First-principles data

Formula & Space group & Case & Functional & Remark & Surface formation energy [J/m²] & experimental value \\
\hline
trigonal Co$_{2}$NiGa$_{3}$ & P$\bar{3}$m1 & (10$\bar{1}$0) surface, 7.0 Å film & HSE06 hybrid DFT & doubtful: it includes the strain energy of another functional's geometry & 1.61 & - \\
Rh3Ni & Pmmm & (110) surface, 6.5 Å film & HSEsol & doubtful: it includes the strain energy of another functional's geometry & 1.54 & - \\
1T-Li$_{2}$NiO$_{2}$ & - & (0001) surface, 14.8 Å film & MACE-MPA-0 (machine-learned potential) & - & 0.54 & - \\
tetragonal MgLa$_{2}$Al & P4/mmm & (110) surface, 5.3 Å film & r2SCAN meta-GGA & - & 0.83 & - \\
cubic Ca$_{2}$Rh & Fm$\bar{3}$m & (111) surface, 7.9 Å film & HSE06 hybrid DFT & doubtful: it includes the strain energy of another functional's geometry & 0.52 & - \\
orthorhombic CoTeO$_{3}$ & Pnma & (001) surface, 10.5 Å film & r2SCAN meta-GGA & not the ground state & 0.57 & - \\
cubic V & Pm$\bar{3}$n & (001) surface, 6.5 Å film & DFT (PBEsol) & - & 2.88 & V (bcc, Im-3m): mean surface energy = 2.5 J/m² \\
Ba2UCuO6 & I4/m & (100) surface, 11.4 Å film & r2SCAN meta-GGA & - & 1.02 & - \\
tetragonal Sc$_{5}$GeS$_{4}$ & I4/m & (100) surface, 8.2 Å film & PET-OMat-S (machine-learned potential) & - & 0.82 & - \\
orthorhombic CsAuS & Cmcm & (100) surface, 10.4 Å film & PET-OMAD-S (machine-learned potential) & - & 0.14 & - \\
WPt5Cu4 & P4/mmm & (110) surface, 3.9 Å film & EAM (force field) & - & 2.46 & - \\
hexagonal ThCd$_{2}$ & P6/mmm & (10$\bar{1}$1) surface, 15.9 Å film & PET-OMat-S (machine-learned potential) & - & 0.82 & - \\
cubic CsK$_{2}$Sb & Fm$\bar{3}$m & (110) surface, 9.1 Å film & MACE-MPA-0 (machine-learned potential) & - & 0.23 & - \\
V5S4 & I4/m & (101) surface, 11.8 Å film & DFT (PBEsol) & - & 1.85 & - \\
tetragonal LaIrAl$_{3}$ & I4mm & (100) surface, 10.7 Å film & vdW-DF-C09 & doubtful: it includes the strain energy of another functional's geometry & 1.70 & - \\
Ca2Au6Sb & P-3m1 & (10-10) surface, 11.0 Å film & r²SCAN+rVV10 & doubtful: it includes the strain energy of another functional's geometry & 1.06 & - \\
V5Mo4Rh & P4/mmm & (110) surface, 4.3 Å film & HSE06 hybrid DFT & doubtful: it includes the strain energy of another functional's geometry & 2.88 & - \\
SbP5 & P21/m & (001) surface, 5.4 Å film & r2SCAN meta-GGA & - & 0.33 & - \\
rhombohedral AgInSn & R3m & (11$\bar{2}$0) surface, 8.4 Å film & HSE12s & doubtful: it includes the strain energy of another functional's geometry & 0.29 & - \\
trigonal Ba$_{2}$Ca$_{7}$ & P$\bar{3}$1m & (10$\bar{1}$0) surface, 11.9 Å film & r2SCAN meta-GGA & - & 0.47 & - \\
tetragonal RbKBrI & P4/mmm & (110) surface, 10.4 Å film & DFT-LDA & doubtful: it includes the strain energy of another functional's geometry & 0.15 & - \\
orthorhombic Cd$_{4}$ZnS$_{5}$ & Imm2 & (100) surface, 4.0 Å film & PET-OMAD-S (machine-learned potential) & - & 0.36 & - \\
tetragonal TiTaMo$_{2}$ & P4mm & (110) surface, 11.1 Å film & HSE06 hybrid DFT & doubtful: it includes the strain energy of another functional's geometry & 2.63 & - \\
orthorhombic YPd$_{2}$Ga & Pnma & (100) surface, 10.9 Å film & PET-OMAD-S (machine-learned potential) & - & 1.53 & - \\